Simulation summary

We ran LAK on r²SCAN geometries on a Ga atom (bonded to 4 O; 3.00 Å from the defect) at an O vacancy (charge 0; the missing O was bonded to 2 Ga and 1 Zn; nearest metals Ga at 1.5 Å, Ga at 1.6 Å, Zn at 2.7 Å, Ga at 3.0 Å and Ga at 3.5 Å) in amorphous In-Ga-Zn-O (In:Ga:Zn = 1:4:1) (remark: such values missed their lab check; a learned potential made the glass) and found that its quadrupole coupling C_Q of ⁷¹Ga is -12.7 MHz.

When a Ga atom (neighbours O at 1.84, 1.86, 1.87 and 1.94 Å; nearest metal Ga at 2.97 Å; 2.35 Å from the defect) at interstitial H (charge +1; as a hydroxyl; nearest metals Ga at 2.3 Å, Ga at 2.8 Å, Ga at 2.9 Å, Zn at 2.9 Å and Ga at 3.1 Å) in amorphous Ga-Zn oxide (Ga:Zn = 5:1) is calculated with LAK on r²SCAN geometries (remark: such values missed their lab check; a learned potential made the glass), the quadrupole coupling C_Q of ⁷¹Ga is -14.1 MHz and the field-gradient asymmetry η is 0.83.

We ran r2SCAN on a Ga atom (bonded to 5 O at 1.88 to 1.98 Å) (the lower in coupling of 2 such) in a-In-Ga-O (cation ratio In:Ga = 1:5) (pristine structure from quench run 7) (remark: such values missed their lab check; a learned potential made the glass) and found that its quadrupole coupling C_Q of ⁷¹Ga is 15.1 MHz and its field-gradient asymmetry η is 0.89.

When a Ga atom (bonded to 4 O; 3.59 Å from the defect) at interstitial H (charge -1; as a hydroxyl; nearest metals Ga at 2.4 Å, Zn at 2.7 Å, Ga at 2.7 Å, Ga at 3.0 Å and Zn at 3.1 Å) in a-Ga-Zn-O (cation ratio Ga:Zn = 2:1) is calculated with r2SCAN (remark: such values missed their lab check; a learned potential made the glass; metals trap two of the electrons), the quadrupole coupling C_Q of ⁷¹Ga is 11.4 MHz and the field-gradient asymmetry η is 0.78.

We ran LAK on r²SCAN geometries on a Ga atom (bonded to 4 O; 3.33 Å from the defect) at an O vacancy holding one H (charge -1; as H on metal; the missing O was bonded to 3 Ga; nearest metals Ga at 1.6 Å, Ga at 1.9 Å, Ga at 2.1 Å, Ga at 3.2 Å and Ga at 3.4 Å) in glassy Ga₂O₃ (remark: such values missed their lab check; a learned potential made the glass; metals trap two of the electrons) and found that its quadrupole coupling C_Q of ⁷¹Ga is 33.4 MHz.

We ran HSE06 on r²SCAN geometries on a Ga atom (bonded to 5 O at 1.89 to 2.13 Å) in amorphous In-Ga-Zn-O (In:Ga:Zn = 2:3:1) (pristine structure from quench run 5) (remark: such values missed their lab check; a learned potential made the glass) and found that its quadrupole coupling C_Q of ⁷¹Ga is 9.3 MHz.